Simulation summary

crystal, space group, system, functional, remark, result
free pair of neutral lithium and manganese atoms, -, "zero of energy at infinitely separated atoms, lowest electronic state obtained", scalar-relativistic MP2, not checked against measurements, V(r = 1.8 Å) 2.167 eV; V(r = 2 Å) 1.363 eV; V(r = 2.2 Å) 0.616 eV; V(r = 2.4 Å) 0.186 eV
clean C54 TiSi₂(001) surface, -, "O atom (bonded to C, and to Ti of the surface) of intact adsorbed hexafluoroacetylacetone (enol), surface coverage 0.64 nm⁻²", r2SCAN+rVV10, "the thin slab distorts; the surface is metastable, as it has a lower form", O-C bond distance 1.31 angstrom; O–Ti bond length to the surface 1.91 angstrom; vertical distance above the highest heavy atom of the adsorbate-free surface 2.0 angstrom
In-Zn-O in the amorphous phase (In:Zn at. ratio 1:2), -, "O atom (bonded to 1 In and 2 Zn at 1.84 to 2.05 Å), non-defective cell, melt-quench realization 1", HSE06 on r2SCAN geometries, such values missed their lab check; a learned potential made the glass, NQCC C_Q for ¹⁷O 4.99 MHz
N solute atom at a CSL interface of Ir(111) and Ti(0001), -, "A = 1.02 nm² per solute, coincidence lattice of 16:13 surface meshes, azimuthal rotation 13.9°, Ti strained by 2.7% and 2.7%", DFT (PBEsol), "the same calculation in r2SCAN missed its lab check; an idealized interface, with no sites tried inside the Ti; the interface's composition is only metastable; a lower structure may exist; the conductor would break within itself first", "ΔW_sep per solute atom (Rice-Wang), solute on the Ti fracture surface, negative for embrittlement -1.13 eV"
an extra In atom in amorphous Al2O3, -, Fermi level at mid-gap, DD-PBE0 on r2SCAN geometries, not checked against measurements; a learned potential made the glass, thermodynamically stable charge state 3 e
"methylated amorphous SiO₂ as a model for SiOCH, with 2.8 Si–CH₃ nm⁻² and 1.4 OH nm⁻²", -, "reaction O-H* + TiBr4 → O-TiBr3* + HBr, surface cell area 1.45 nm²", r2SCAN+rVV10, one patch of a glass that a learned potential made; the slab may have a lower form, H–Br separation at the saddle point for the bond that forms 1.62 angstrom; Ti–O separation at the saddle point for the bond that forms 1.90 angstrom; O–H separation at the saddle point for the bond that breaks 1.28 angstrom; Ti–Br separation at the saddle point for the bond that breaks 2.97 angstrom; lower bound on the imaginary frequency of the transition state 593 1/cm; ΔE_ZPE of the transition state with respect to the isolated reactants -0.14 eV
H_i in a-InGaZnO₄ (quench rate 270 K/ps), -, "site average, O bonded to 2×In + 2×Ga", r2SCAN meta-GGA, a learned potential made the glass; not checked against measurements, ΔE vs the average O site for the +1 charge state 0.40 eV
SiO2 on 4H-SiC(11-20), -, C atom (bonded to 4 Si at 1.85 to 1.92 Å; 3.1 Å from the defect's centre; 5.3 Å into the 4H-SiC from the interface) at a C vacancy (charge +2; 3.8 Å into the 4H-SiC from the interface) in a stack, HSE06 ΔSCF, atoms' shifts narrowly missed their lab check; one small model of the interface, C 1s chemical shift relative to the same atom in the absence of the defect 1.03 eV
H-terminated Si(001)-(2×1) except at the reaction site, -, "reaction Br* + H* → HBr(g) (recombinative desorption) at the two atoms of one dimer (Ge-Br and Ge-H), 2.36 nm² supercell", RPBE//r2SCAN+rVV10, not checked against measurements, ΔE to the non-interacting products (reaction energy) 1.72 eV; surface reaction energy excluding product desorption 1.70 eV; desorption energy E_des (gaseous product) 0.01 eV
ScNi2Si2, I4/mmm, r2SCAN structure, LAK, -, Fermi velocity averaged over the Fermi surface 4.68 ×10⁵ m/s
Mo2N, I41/amd, "free-standing 0.8 nm diameter [100] nanowire, 18 atoms per repeat, as Mo12N6, 300 K, current along the wire", PBEsol on rescaled r2SCAN geometries, not checked against measurements; partly reconstructed from the ideal cut, Sharvin conductance 4.43 G₀; ballistic electrical conductance divided by cross-section area 0.687 ×10¹⁵ S/m²; area-normalized ballistic conductance relative to bulk 0.720; conductivity relative to bulk at the same constant relaxation time 0.786
N adatom on free-standing phosphorene, -, -, HSE06 hybrid DFT, "the same atoms are lower as another defect; such sites, shapes and spins missed their lab check", "vertical height of N above the outermost atomic layer of the monolayer, charge state 0 0.67 angstrom; net atomic charge of N from Bader analysis, charge state 0 -1.98 e; total magnetic moment (spin only) in charge state -1 0.0 μ_B; nearest-neighbor distance of the N atom (to P) in the -1 charge state 1.60 angstrom; vertical height of N above the outermost atomic layer of the monolayer, charge state -1 0.88 angstrom; net atomic charge of N from Bader analysis, charge state -1 -2.08 e"
RuCp2 adsorbed on Ru(0001) precovered with 1.3 (Cp) per nm², -, supercell area of 1.59 nm², RPBE//rev-vdW-DF2, the same calculation in rev-vdW-DF2 missed its lab check on clean surfaces; it binds differently on the clean surface, "E_ads − E_ads(clean surface), positive if weaker -0.19 eV"
the aqueous reaction HF + SiH2(SiH3)2 → SiHF(SiH3)2 + H2, -, "undissociated molecules at 1 mol/L in pure water, no explicit solvent", PBE0-D3(BJ)/SMD//B3LYP-D4, checked against only a few measurements; the continuum hydrates HF too weakly, free energy of reaction ΔGr (T = 25 °C) -63.7 kJ mol⁻¹
substrate-free film of 10 cation layers cut parallel to (0001) from a wurtzite-type AlN crystal (P63mc), -, "OH⁻/H⁺ adsorbed on the positive/negative polar surface, 3 of each per 2×2 supercell of area 33 Å²", r2SCAN+rVV10, not checked against measurements, "cation-plane spacing d(7–8), numbered inwards from the face at the positive end of the polarisation 2.495 angstrom; cation-plane spacing d(8–9), numbered inwards from the face at the positive end of the polarisation 2.495 angstrom; cation-plane spacing d(9–10), numbered inwards from the face at the positive end of the polarisation 2.499 angstrom"
"SiH3(NMe2) adsorbed on Si(100)-(2×1), with one H on each dimer atom", -, "not dissociated, surface concentration 0.85E14 cm-2", r2SCAN+rVV10, not checked against measurements, adsorption energy (negative if bound) -0.35 eV
"B_Al in CoAl(110) (Al/Co-terminated, site depth 2.1 Å)", -, -, RPBE on rescaled rev-vdW-DF2 geometries, the same calculation in rev-vdW-DF2 missed its lab check on pure metals, formation energy of substitutional B at the Al site relative to BH₃(g) − 3/2 H₂(g) and Al(s) 0.72 eV; segregation energy ΔE_seg referenced to a like site 4.1 Å beneath the surface (negative values favour this site) -0.37 eV
RuF₄ adsorbed on CsCl-type RuSi(110) with Ru/Si termination, -, -, detailed balance with unit sticking on RPBE//rev-vdW-DF2, the same calculation in rev-vdW-DF2 missed its lab check on binding energies, log10(kd/s⁻¹) for desorption at 200 °C -4.6; log10(kd/s⁻¹) for desorption at 300 °C -0.5; log10(kd/s⁻¹) for desorption at 400 °C 2.3
Ni, "Fm3̄m, no. 225", "solute element Au at the (111)-oriented free surface, (332) vicinal, no reconstruction, step B (close-packed, triangular microfacet), 11.3 Å terraces, 1 Au/7.3 Å of step, vs. first-layer Au_Ni at mid-terrace", DFT (PBEsol), not checked against measurements, "site energy of the solute embedded in the step edge in place of one nickel atom -0.21 eV; substitutional site energy at a surface-layer Ni position at the step bottom 0.59 eV; E_site (solute adatom attached to the step, μ_Ni = E_bulk per atom) 0.07 eV; relative energy of the adatom-on-terrace configuration (additional Ni atom taken at the bulk energy per atom) 0.77 eV"
dimethylaminosilane (DMAS) adsorbed on a bare W(110) slab, -, "not dissociated, surface concentration 0.88E14 cm-2", RPA@PBEsol//r2SCAN+rVV10, not checked against measurements; the RPA's k-mesh may be too coarse, adsorption energy (negative if bound) -3.18 eV
the gas-phase dissociation [TaF5]2 → TaF5 + TaF5, -, -, B2GP-PLYP-D3(BJ)//ωB97X-D3(BJ), not checked against measurements, ΔE_diss(0 K) 1.32 eV
Si₃N₄ (amorphous), -, "one Ne atom, at the bottleneck of one simulation cell, within a ring of 6 Si and 6 N, centered 1.69 Å from the nearest atom of the unperturbed glass, shortest contact Ne···N 2.15 Å", r2SCAN+rVV10, "a learned potential made the glass; bonds of the glass change; the top is approximate, as no saddle converged", length of the jump through the saddle point 4.3 angstrom; greatest start-to-end displacement of an atom of the glass matrix in the activated hop 1.4 angstrom; energy barrier for that single jump from its higher-energy side at coarser settings 0.24 eV; single-hop migration barrier from the deeper site (coarser settings) 4.34 eV
gas-phase ion-pair dissociation e⁻ + VO₂Cl → VOCl⁺ + O⁻ + e⁻, -, -, ωB97M-V//ωB97X-D3(BJ), "not checked against measurements; unsure, as CCSD(T) disagrees", reaction threshold energy from thermochemistry at 0 K 12.38 eV
amorphous In-Ga-Zn oxide (In:Ga:Zn = 4:1:1), -, "In atom (bonded to 6 O; 2.68 Å from the defect) at an O vacancy holding two H (charge +2; as one H on metal and a hydroxyl; the missing O was bonded to 4 In; nearest metals In at 2.1 Å, In at 2.2 Å, In at 2.3 Å, In at 2.7 Å and In at 3.6 Å)", r2SCAN meta-GGA, "not checked against measurements; a learned potential made the glass; includes a lasting rearrangement of the glass; without the cell's charged background, about 0.2 eV higher per unit of positive charge; with the core hole its sign may differ", initial-state contribution to the In 1s binding energy shift from the average over In atoms in the defect-free film 0.16 eV; defect-induced initial-state shift in the In 1s binding energy of the same atom 0.23 eV
gaseous Si(tBu)Cl3⁻, -, "doublet, anion of: (tert-butyl)trichlorosilane", ωB97X-D3(BJ), -, lowest Hirshfeld spin population (Nα − Nβ) on one Cl atom 0.05; highest Hirshfeld atomic spin density on any Cl atom 0.18
reaction in water in which H₂O₂ oxidizes the Si–H bond of Si(SiH₃)(OH)₂–H (a molecular model of silicon), -, "with 3 extra water molecules treated explicitly, 1 mol L⁻¹ etchant, oxidation via a multistep mechanism", ωB97M-V/SMD//B3LYP-D4, "this method missed its lab check; in ωB97M-V/SMD it lies below a neighboring minimum, so is no barrier from that side", "ΔG‡(TS1) vs. separated reactants (Si–O formation + H transfer, 25 °C) 66.6 kJ mol⁻¹"
product complex of the gas-phase silylation ScCp2Cl + SiH4 → Sc(SiH3)Cp2 + HCl, -, S = 0, ωB97X-D3(BJ), -, distance between the H and Cl atoms that become bonded in the reaction 1.32 angstrom; H-Cl MBO (bond formed on reaction) 0.82
adsorbed CH₃C(C)C on Ir(111), -, -, rev-vdW-DF2, -, minimum bond length from adsorbed-species carbon to surface iridium 1.99 angstrom; max. C-C bond length (adsorbate) 1.49 angstrom; intramolecular C–H bond length of the adsorbed species 1.10 angstrom
"free-standing Hf₀.₅Zr₀.₅O₂ slab (parent phase: polar orthorhombic Pca21, orientation: (101), cation layers: 8)", -, "polar axis c, Hf and Zr in alternate planes, with 1 × (O²⁻ added on the positive face and O²⁻ taken off on the negative face) per 37 Å² cell", r2SCAN+rVV10, not checked against measurements; it may have no barrier to the lower form; only metastable, "eff. coordination no., cation layer 7 from the positive-polarization side 6.2; eff. coordination no., cation layer 8 from the positive-polarization side 4.6"
the aqueous oxidation of the Si-H bond of Si(OH)F2-H by peracetic acid, -, "3 further explicit waters, etchant at 1 mol/L, multistep oxidation", ωB97M-V/SMD//B3LYP-D4, "this method missed its lab check; in ωB97M-V/SMD it lies below a neighboring minimum, so is no barrier from that side", "relative Gibbs energy of TS2 (hydrogen transfer, 25 °C, separated reactants as zero) 35.3 kJ mol⁻¹"
transition state in the aqueous cleavage of the Ge-H bond of GeH(GeH3)2-H (a cluster model of germanium) by HF2⁻, -, "3 further explicit waters, etchant at 1 mol/L, direct path with no adduct; at this point: Ge-F forms, Ge-H breaks and H transfer", ωB97M-V/SMD//B3LYP-D4, -, WBI of the Ge–H bond to the leaving group 0.33; IAO net charge q(Ge) of the central atom 0.45 e; IAO partial charge of the leaving hydrogen atom -0.25 e; Ge-F WBO (bond being formed) 0.35
aqueous cleavage of the Si-O bond of Si(OSi(OH)3)(OH)2-OSi(OH)3 (a cluster model of SiO2) by HF with H3O⁺, -, associative route in 1 M pre-associated etchant with 3 extra explicit solvent waters, LC-ωPBE-D3(BJ)/SMD//B3LYP-D4, "this method missed its lab check; in ωB97M-V/SMD it lies below a neighboring minimum, so is no barrier from that side", "relative Gibbs energy of TS2 (hydrogen transfer, 25 °C, separated reactants as zero) 41.4 kJ mol⁻¹; ΔG‡ for H transfer via TS3 measured from the separated reactants at 25 °C 39.3 kJ mol⁻¹"